When heavily doped InGaZnO₄ (R3m) in which 1.4×10²¹ tantalum atoms per cm³ replace 11.1% of the zinc atoms (periodically doped crystal, Ga and Zn segregated by layer, neutral dopants in a Cs configuration, cell held at the pristine r2SCAN size and shape, no spin-orbit interaction) is calculated with TASK on r2SCAN geometries (remark: not checked against measurements; another form is close in energy, and other methods may prefer it), the Fermi level relative to the conduction band minimum of the undoped host at the same electron concentration with a jellium background is 1.813 eV.
We ran r²SCAN on Re-doped In₂O₃ (Ia-3, 9.5×10²⁰ cm⁻³, 3.12% of In sites substituted) (r2SCAN cell dimensions of the dopant-free crystal, periodic neutral dopants on 6-coordinate sites with O ligands, local point group -3, spin-orbit effects excluded) (remark: not checked against measurements) and found that its EF − EC is 1.162 eV.
We ran r²SCAN on Hf-doped InP (F-43m, 6.1×10²⁰ cm⁻³, 3.12% of In sites substituted) (neutral dopant repeated periodically, cell clamped at the dopant-free r2SCAN+rVV10 lattice, SO coupling ignored) (remark: not checked against measurements; dopant states pin the Fermi level, so the carrier count is an estimate) and found that its rigid-band EF − E_CBM of the pure host at equal electron concentration is 0.513 eV and its DOS at the Fermi level in the rigid-band approximation (undoped host, same electron density) is 3.1e+20 per eV per cm³.
When Zn2SnO4 (P4122) with Ti on 12.5% of the Zn sites (3.1×10²¹ cm⁻³) (periodic array of neutral dopants, site beside 6 O, at the undoped r2SCAN lattice, no spin-orbit coupling) is calculated with TASK on r2SCAN geometries (remark: not checked against measurements; dopant states pin the Fermi level, so the carrier count is an estimate), the rigid-band EF − E_CBM of the pure host at equal electron concentration is 1.522 eV and the DOS at the Fermi level in the rigid-band approximation (undoped host, same electron density) is 2.9e+21 per eV per cm³.
We ran LAK on r2SCAN geometries on cubic SrTiO3 (Pm-3m) with Cl on 1.23% of the O sites (6.2×10²⁰ cm⁻³) (periodic array of neutral dopants, at the undoped r2SCAN lattice, no spin-orbit coupling) (remark: not checked against measurements; forms that distort the whole host were lower) and found that its EF − EC is 0.113 eV.
When cubic SrTiO₃ (Pm-3m) with a 3.7% W fraction on the Ti sublattice (6.2×10²⁰ cm⁻³) (regularly spaced neutral dopants, constrained to the pristine r2SCAN cell, no SO coupling) is calculated with r²SCAN (remark: not checked against measurements), the Fermi level relative to the conduction band minimum of the undoped host at the same electron concentration with a jellium background is 0.168 eV.
When cubic ZnS (F-43m) with a 1.56% Cl fraction on the S sublattice (4.0×10²⁰ cm⁻³) (regularly spaced neutral dopants, constrained to the pristine r2SCAN cell, no SO coupling) is calculated with LAK on r2SCAN geometries (remark: not checked against measurements), the EF − EC is 0.656 eV.
We ran TASK on r2SCAN geometries on Sn-doped AlP (F-43m, 6.25% of Al sites substituted, 1.5×10²¹ cm⁻³) (regularly spaced neutral dopants, constrained to the pristine r2SCAN cell, no SO coupling) (remark: not checked against measurements) and found that its Fermi level relative to the conduction band minimum of the undoped host at the same electron concentration with a jellium background is 0.567 eV.
We ran HSE06 on r2SCAN geometries on MgZnO2 (Pmc21) with Ga on 6.25% of the Mg sites (1.3×10²¹ cm⁻³) (ordered alloy, periodic array of neutral dopants, at the undoped r2SCAN lattice, no spin-orbit coupling) (remark: not checked against measurements) and found that its Fermi level relative to the conduction band minimum of the undoped host at the same electron concentration with a jellium background is 1.144 eV.
We ran r²SCAN on cubic BN (F-43m) doped with Se on 6.25% of the N sites (5.3×10²¹ cm⁻³) (regularly spaced neutral dopants, constrained to the pristine r2SCAN cell, no SO coupling) (remark: not checked against measurements; the Fermi level is uncertain) and found that its EF − EC is 0.982 eV.
When BP (F-43m) with Se on 6.25% of the P sites (2.7×10²¹ cm⁻³) (periodic array of neutral dopants, at the undoped r2SCAN lattice, no spin-orbit coupling) is calculated with HSE06 on r2SCAN geometries (remark: not checked against measurements), the Fermi level relative to the conduction band minimum of the undoped host at the same electron concentration with a jellium background is 0.486 eV.
When cubic ZnS (F-43m) with Al on 3.12% of the Zn sites (8.0×10²⁰ cm⁻³) (periodic array of neutral dopants, at the undoped r2SCAN lattice, no spin-orbit coupling) is calculated with TASK on r2SCAN geometries (remark: not checked against measurements), the rigid-band EF − E_CBM of the pure host at equal electron concentration is 0.859 eV and the DOS at the Fermi level in the rigid-band approximation (undoped host, same electron density) is 4.5e+21 per eV per cm³.
When Sn-doped BAs (F-43m, 6.25% of B sites substituted, 2.3×10²¹ cm⁻³) (regularly spaced neutral dopants, constrained to the pristine r2SCAN cell, no SO coupling) is calculated with HSE06 on r2SCAN geometries (remark: not checked against measurements; the Fermi level is uncertain), the EF − EC is 0.451 eV.
We ran HSE06 on r2SCAN geometries on Te-doped BAs (F-43m, 3.12% of As sites substituted, 1.1×10²¹ cm⁻³) (regularly spaced neutral dopants, constrained to the pristine r2SCAN cell, no SO coupling) (remark: not checked against measurements) and found that its rigid-band EF − E_CBM of the pure host at equal electron concentration is 0.307 eV and its DOS at the Fermi level in the rigid-band approximation (undoped host, same electron density) is 6.7e+21 per eV per cm³.
When InGaZnO4 (R3m) with Br on 6.25% of the O sites (3.1×10²¹ cm⁻³) (crystal with Ga and Zn in separate layers, periodic array of neutral dopants, site beside 1 Ga and 3 Zn, at the undoped r2SCAN lattice, site symmetry 3m, no spin-orbit coupling) is calculated with HSE06 on r2SCAN geometries (remark: not checked against measurements; the structure may be peculiar to so small a cell), the rigid-band EF − E_CBM of the pure host at equal electron concentration is 2.006 eV and the DOS at the Fermi level in the rigid-band approximation (undoped host, same electron density) is 3.2e+21 per eV per cm³.
We ran TASK on r2SCAN geometries on AlP (F-43m) with S on 6.25% of the P sites (1.5×10²¹ cm⁻³) (periodic array of neutral dopants, at the undoped r2SCAN lattice, no spin-orbit coupling) (remark: not checked against measurements) and found that its EF − EC is 0.549 eV.
We ran TASK on r2SCAN geometries on Sn-doped BAs (F-43m, 5.7×10²⁰ cm⁻³, 1.56% of B sites substituted) (regularly spaced neutral dopants, constrained to the pristine r2SCAN cell, no SO coupling) (remark: not checked against measurements) and found that its rigid-band EF − E_CBM of the pure host at equal electron concentration is 0.205 eV and its DOS at the Fermi level in the rigid-band approximation (undoped host, same electron density) is 4.4e+21 per eV per cm³.
When SnO2 (P42/mnm) with As on 2.08% of the Sn sites (5.7×10²⁰ cm⁻³) (periodic array of neutral dopants, at the undoped r2SCAN lattice, no spin-orbit coupling) is calculated with TASK on r2SCAN geometries (remark: not checked against measurements), the Fermi level relative to the conduction band minimum of the undoped host at the same electron concentration with a jellium background is 0.829 eV.
We ran r²SCAN on α-Ga2O3 (R-3c) with Si on 1.56% of the Ga sites (6.5×10²⁰ cm⁻³) (periodic array of neutral dopants, at the undoped r2SCAN lattice, no spin-orbit coupling) (remark: not checked against measurements) and found that its Fermi level relative to the conduction band minimum of the undoped host at the same electron concentration with a jellium background is 0.885 eV.
When AlP (F-43m) with Si on 3.12% of the Al sites (7.6×10²⁰ cm⁻³) (periodic array of neutral dopants, at the undoped r2SCAN lattice, no spin-orbit coupling) is calculated with HSE06 on r2SCAN geometries (remark: not checked against measurements), the EF − EC is 0.343 eV.
When wurtzite CdS (P6₃mc) with an I-for-S substitution of 6.25%, 1.2×10²¹ per cm³ (neutral dopant repeated periodically, cell clamped at the dopant-free r2SCAN+rVV10 lattice, SO coupling ignored) is calculated with TASK on r2SCAN geometries (remark: not checked against measurements), the rigid-band EF − E_CBM of the pure host at equal electron concentration is 1.203 eV and the DOS at the Fermi level in the rigid-band approximation (undoped host, same electron density) is 2.4e+21 per eV per cm³.
We ran r²SCAN on cubic SrTiO₃ (Pm-3m) doped with F on 4.17% of the O sites (2.1×10²¹ cm⁻³) (regularly spaced neutral dopants, constrained to the pristine r2SCAN cell, no SO coupling) (remark: not checked against measurements; forms that distort the whole host were lower) and found that its Fermi level relative to the conduction band minimum of the undoped host at the same electron concentration with a jellium background is 0.227 eV.
We ran TASK on r2SCAN geometries on cubic SrTiO₃ (Pm-3m) doped with H on 4.17% of the O sites (2.1×10²¹ cm⁻³) (regularly spaced neutral dopants, constrained to the pristine r2SCAN cell, no SO coupling) (remark: not checked against measurements) and found that its EF − EC is 0.189 eV.
When Te-doped InN (P63mc, 1.39% of N sites substituted, 4.5×10²⁰ cm⁻³) (regularly spaced neutral dopants, constrained to the pristine r2SCAN cell, no SO coupling) is calculated with LAK on r2SCAN geometries (remark: not checked against measurements), the Fermi level relative to the conduction band minimum of the undoped host at the same electron concentration with a jellium background is 1.181 eV.